MgPbO₃ in R3c, (112̄0) facet, slab thickness = 10.8 Å
functional: HSE06
calculated bandgap energy: 2.04 eV

AgCuSn in I4/mmm, (001) facet, slab thickness = 19.2 Å
functional: PBE
surface energy σ: 0.43 J/m²

Ca₃Cu₂O₄Cl₂ in I4/mmm, neutral O vacancy (VO), 44-atom host supercell, chemical potentials taken from the elemental phases
functional: SevenNet-0 (machine-learned potential)
formation enthalpy: 2.26 eV

NbMoCN in P3m1, Hf-on-Nb substitution (HfNb), on 1 of 9 sublattice sites
functional: PBE
substitution energy: -0.01 eV

HfTaSi₄ in F222
functional: SevenNet-l3i5 (machine-learned potential)
mean atomic volume: 15.3 Å³ per atom

Al6PAs4Sb in P3m1, neutral As vacancy (site 3 of 4), 48-atom cell, from the pure elements
functional: PET-OMat-S (machine-learned potential)
formation enthalpy: 3.74 eV

ordered In₀.₇₅Ga₀.₂₅Te in P3m1, Cd-on-In substitution (CdIn) (site 2 of 3), on 1 of 12 sublattice sites
functional: PBEsol+D3(BJ)
remark: doubtful
M_tot per cell: 0.380 Bohr magnetons
maximum site-projected spin moment: 0.012 Bohr magnetons

MnP-type NiSi in Pnma, (001) facet, slab thickness = 14.0 Å
functional: PBEsol
remark: doubtful: it includes the strain energy of another functional's geometry
surface energy σ: 2.10 J/m²

Co2NiRuSi8 in Pmm2
functional: LDA
density of states within about 0.4 eV of the Fermi energy: 0.376 states/eV per atom

MnP₂SnSe₅S, isolated sheet
functional: LDA
E_vac − E_CBM: 4.51 eV

ordered Ta₀.₅Nb₀.₅N in Pmm2, (010) facet, slab thickness = 4.4 Å
functional: PET-OMat-S (machine-learned potential)
surface energy σ: 2.63 J/m²

Mn₂FeCoPd₂Ni₁₀ in I4/mmm
functional: PBEsol
mean atomic volume: 11.3 Å³ per atom

ordered MnS₀.₅Te₀.₅ in R3m, (112̄0) facet, slab thickness = 8.3 Å
functional: PBEsol
net magnetic moment μ: 2.48 μB per atom

ordered Cd₀.₅Hg₀.₅S in P3m1, (112̄0) facet, slab thickness = 4.2 Å
functional: PBE
calculated bandgap energy: 1.87 eV

ordered In₀.₅Ga₀.₅Se in Cm, isolated sheet, 4 layers thick
functional: r2SCAN+D3(BJ)
remark: doubtful
E_vac − E_CBM: 3.93 eV

InGaO3 in R-3, (0001) surface, 9.4 Å film
functional: LDA
remark: doubtful: it includes the strain energy of another functional's geometry
surface energy σ: 1.35 J/m²

PbO in P4/nmm, isolated sheet, 1-layer
functional: HSE06@PBE
calculated bandgap energy: 3.55 eV
experiment: bulk PbO (α-PbO litharge, tetragonal, P4/nmm): band gap = 1.92 eV

wurtzite ZnS, (101̄0) facet, slab thickness = 9.8 Å
functional: PBE
calculated bandgap energy: 2.35 eV
experiment: bulk ZnS (2H, P63mc): band gap = 3.91 eV (2 K, gap at Gamma)

Zr2CN in P4/nmm
functional: SevenNet-0 (machine-learned potential)
ΔEf: -1.32 eV/atom

InGaAl₂Sb₄ in Cm, (010) facet, slab thickness = 8.8 Å
functional: PBE+D3
ionisation energy: 4.57 eV

hexagonal FeGe in P6/mmm, (10-10) surface, 15.8 Å film
functional: PBE
workfunction: 4.47 eV

ilmenite-type ZnSnO₃ in R3̄
functional: PBE
CBM effective mass: 0.20 m0

ordered Mo₃Ga₀.₅Al₀.₅ in Pm3̄, neutral Al-on-Ga antisite (AlGa), 32-atom host supercell, chemical potentials taken from the elemental phases
functional: SevenNet-l3i5 (machine-learned potential)
formation enthalpy: -0.27 eV

Nb in Im3̄m, (001) facet, slab thickness = 6.6 Å
functional: PBE
average distance from each atom to its closest neighbor: 2.775 Å
film thickness (nucleus to nucleus): 4.647 Å
minimum nearest-neighbour distance: 2.775 Å

Si3Ge2Sn in P3m1, (11-20) surface, 8.1 Å film, hydrogen-capped
functional: RPBE
ionisation energy: 4.52 eV

CoAgSi₄ in R3̄m, (112̄0) facet, slab thickness = 7.6 Å
functional: PBEsol
density of states within about 0.2 eV of the Fermi energy: 0.302 states/eV per atom

2H-SiC in P6₃mc
functional: WC
remark: doubtful: it includes the strain energy of another functional's geometry
ΔEf: -0.25 eV/atom
experiment: SiC (phase not stated): formation enthalpy = -65.3 kJ/mol (298 K, marked uncertain)

gamma-P3N5 in Imm2, (100) surface, 5.2 Å film
functional: r²SCAN
ionisation energy: 5.83 eV

SnO, neutral Sn vacancy (VSn) in a sheet, 36-atom supercell, O-rich conditions
functional: SevenNet-l3i5 (machine-learned potential)
formation enthalpy: -1.09 eV

wurtzite BP in P63mc, (10-10) surface, 5.5 Å film
functional: AM05
remark: doubtful: it includes the strain energy of another functional's geometry
surface energy σ: 1.69 J/m²

TaW₆ in C2/m, (001) facet, slab thickness = 21.1 Å
functional: r²SCAN
density of states within about 0.2 eV of the Fermi energy: 0.454 states/eV per atom

ordered Hf₀.₅Ti₀.₅Si in Pmn2₁
functional: PBE
density of states within about 0.4 eV of the Fermi energy: 0.346 states/eV per atom